First-principles data

1. 3C-carborundum, substitutional Ti on the C site, charge +2, Ti relaxed off the site, like an interstitial beside a vacancy, no free-carrier scattering, 1e20 defects/cm³: PBEsol (partly with r2SCAN force constants) + T-matrix and Boltzmann transport (remark: the same calculation in r2SCAN missed its lab check on dopants that give free carriers; from a small supercell, whose images affect the defect strongly) mean phonon-defect scattering rate τ⁻¹ at 2 THz from the mass perturbation VM alone 0.13 ns⁻¹, mean phonon-defect scattering rate τ⁻¹ at 3 THz from the mass perturbation VM alone 0.82 ns⁻¹, mean phonon-defect scattering rate τ⁻¹ at 4 THz from the mass perturbation VM alone 3.4 ns⁻¹, mean phonon-defect scattering rate τ⁻¹ at 6 THz from the mass perturbation VM alone 42 ns⁻¹, mean phonon-defect scattering rate τ⁻¹ at 8 THz from the mass perturbation VM alone 84 ns⁻¹, mean phonon-defect scattering rate τ⁻¹ at 12 THz from the mass perturbation VM alone 38 ns⁻¹
2. amorphous SiO2 with 4.1×10¹⁴ OH/cm², tricarbonyl(trimethylenemethane)ruthenium adsorbed on a full inhibitor layer of 2,2,6,6-tetramethyl-3,5-heptanedione (enol) (bound by Hthd + OH* → C11H19O2* + H2O; 1.4 per nm²), 1.45 nm² cell: optB88-vdW//r2SCAN+rVV10 (remark: not checked against measurements; one patch of a glass that a learned potential made; the reference layer relaxed to a lower form; the slab has a lower form) adsorption energy for molecular (undissociated) adsorption, negative if favorable -0.75 eV
3. reaction Ru(cyclo[C(CHCH3)CHCHCHCH])(dmpd)* → Ru(dmpd)* + cyclo[C(CHCH3)CHCHCHCH]* on Ru(0001), dmpd: 2,4-dimethylpentadienyl: harmonic transition-state theory on optB88-vdW//rev-vdW-DF2 (remark: the same calculation in rev-vdW-DF2 missed its lab check on barriers; the barrier may be far too high, as the path may not begin at the reactant's lowest pose) log10 of the forward rate coefficient in s⁻¹ at 200 °C 5.4, log10 of the forward rate coefficient in s⁻¹ at 300 °C 6.8, log10 of the forward rate coefficient in s⁻¹ at 400 °C 7.7, log10 kb (s⁻¹ per site, unit coverages) at 300 °C 3.0
4. a 6-atom Rh cluster on bare AlN(10-10), lowest heaped or upright form: r2SCAN+rVV10 shortest Rh-Rh distance in the cluster 2.46 Å, nearest-neighbor distance to a surface N atom 2.06 Å, net Bader charge of the cluster -1.01 e, net Hirshfeld spin moment of the cluster 3.9 Bohr magnetons, metal–support adhesion energy of the whole cluster, with the free cluster held in its adsorbed shape (positive if bound) 10.91 eV